{"compound": "InAuSc", "space_group": "F-43m", "system": "elements: metals", "method": "r2SCAN meta-GGA", "energy of the cheapest swap of two unlike atoms [eV]": 1.36}
{"compound": "Hf3Sn", "space_group": "P42/n", "system": "(001) surface", "method": "r2SCAN+rVV10", "surface energy [J/m2]": 1.86}
{"compound": "ZrLi2N2", "space_group": "P-3m1", "method": "HSE06 hybrid DFT", "theoretical least direct gap [eV]": 3.55, "theoretical band gap with spin-orbit coupling [eV]": 2.76}
{"compound": "BaLi2GeTe4", "space_group": "I-42m", "system": "(110) slab", "method": "r2SCAN meta-GGA", "surface energy [J/m2]": 0.34}
{"compound": "Ga15Cu32Sc16As", "space_group": "Im-3m", "method": "DFT (PBEsol)", "theoretical band gap [eV]": 0.00}
{"compound": "MnRhGe", "space_group": "Pnma", "system": "(201) surface", "method": "r2SCAN meta-GGA", "work function [eV]": 4.39}
{"compound": "ScAgSr2O4", "space_group": "P4/mmm", "system": "(110) slab", "method": "r2SCAN meta-GGA", "surface energy [J/m2]": 0.84}
{"compound": "C14 Co3Mo2Si", "method": "DFT (PBEsol)", "bulk modulus [GPa]": 291}
{"compound": "PrNiGe", "space_group": "I41md", "method": "r2SCAN meta-GGA", "remark": "4f moments left out", "net moment [μB/atom]": 0.00}
{"compound": "Ti6B", "space_group": "P-31m", "method": "r2SCAN meta-GGA", "net moment [μB/atom]": 0.00}
{"compound": "Nb12Li7O24", "space_group": "P-1", "system": "neutral missing O atom", "method": "r2SCAN meta-GGA", "change of the net moment by a vacancy [μB]": -0.98}
{"compound": "Co2Fe7", "space_group": "P-3m1", "system": "(01-12) slab", "method": "r2SCAN meta-GGA", "surface energy [J/m2]": 2.71}
{"compound": "Al3Th", "space_group": "P63/mmc", "method": "DFT (PBEsol)", "shear modulus [GPa]": 44, "Young's modulus [GPa]": 114}
{"compound": "RhNiAs6", "space_group": "C2/m", "method": "a learned potential, on slabs that it relaxed and DFT didn't", "mean surface energy of the equilibrium shape, from slabs that a learned potential relaxed and DFT didn't [J/m²]": 1.22, "share of the equilibrium shape on its main form of face, from slabs that a learned potential relaxed and DFT didn't [%]": 14, "flatness of the equilibrium shape, from slabs that a learned potential relaxed and DFT didn't": 1.01, "elongation of the equilibrium shape, from slabs that a learned potential relaxed and DFT didn't": 1.01, "sphericity of the equilibrium shape, from slabs that a learned potential relaxed and DFT didn't": 0.96}
{"compound": "VNi16Sr15O48", "space_group": "P1", "method": "r2SCAN+U", "remark": "the magnetic order is undecided", "net moment [μB/atom]": 0.04}
{"compound": "Ti4CN3", "space_group": "I4/mmm", "method": "r2SCAN meta-GGA", "density [g/cm³]": 5.29, "energy above competing phases [meV/atom]": -3, "cohesive energy [eV/atom]": 6.82, "states at Fermi level [per eV per atom]": 0.31}
{"compound": "Al2S3", "space_group": "R-3c", "method": "r2SCAN meta-GGA", "density [g/cm³]": 2.90, "energy above competing phases [meV/atom]": 37, "cohesive energy [eV/atom]": 4.41, "lab value": "density 2.36 g/cm³ (γ); Al2S3 (P61): cohesive energy 4.59 eV per atom (heats of formation)"}
{"compound": "SrMnSbF", "space_group": "P4/nmm", "method": "r2SCAN meta-GGA", "shear modulus [GPa]": 29, "Young's modulus [GPa]": 72}
{"compound": "AgBiTe", "space_group": "C2/m", "system": "(001) surface", "method": "r2SCAN+rVV10", "work function [eV]": 4.70}
{"compound": "MnSnP2O8", "space_group": "P21/m", "method": "HSE06 (on a learned potential's structures, which DFT didn't relax again where its forces were small, with any size correction from that potential's own relaxations, and in HSE06's lattice)", "migration barrier for interstitial Cu along the easiest path, by HSE06 [eV]": 0.145}
{"compound": "Ga2GeS", "space_group": "Pna21", "method": "the study of doping limits (r2SCAN, against HSE06's band edges)", "p-type doping limit above the valence-band top [eV]": 0.17, "n-type doping limit below the conduction-band bottom [eV]": 0.43, "higher doping limit [eV]": 0.43}
{"compound": "Pd15ReLa16Sb32", "space_group": "I-42m", "system": "(112) slab", "method": "r2SCAN+rVV10", "surface energy [J/m2]": 0.94}
{"compound": "Ti3MgN4", "space_group": "I4/mmm", "method": "r2SCAN+rVV10", "bulk modulus [GPa]": 271}
{"compound": "InTi9Sc8B36", "space_group": "R-3m", "system": "(0001) slab", "method": "r2SCAN meta-GGA", "surface energy [J/m2]": 3.06}
{"compound": "Zr3Ge2", "space_group": "P4/mbm", "system": "(221) surface", "method": "r2SCAN meta-GGA", "work function [eV]": 3.88}
{"compound": "LaSbO4", "space_group": "P21/c", "method": "G0W0 with spin-orbit coupling", "theoretical band gap [eV]": 5.61}
{"compound": "C-type Lu2O3", "method": "DD-RSH-CAM with spin-orbit coupling", "theoretical excess of the least direct gap over the band gap by DD-RSH-CAM [eV]": 0.00}
{"compound": "Mo2Ta3", "space_group": "R-3m", "system": "(01-18) slab", "method": "r2SCAN meta-GGA", "work function [eV]": 4.36}
{"compound": "YAs15O24", "space_group": "Pm", "method": "r2SCAN meta-GGA", "density [g/cm³]": 3.80, "energy above competing phases [meV/atom]": 80, "cohesive energy [eV/atom]": 4.25}
{"compound": "Ge2OsSi21O48", "space_group": "P1", "method": "r2SCAN meta-GGA", "energy of formation [eV/atom]": -2.78}
{"compound": "Ir4Mn", "space_group": "I4/m", "method": "r2SCAN, by a search for non-collinear orders", "net moment with spins free to turn [μB per formula unit]": 0.00}
{"compound": "SbPS4", "space_group": "P-1", "system": "(010) slab", "method": "r2SCAN+rVV10", "surface energy [J/m2]": 0.13}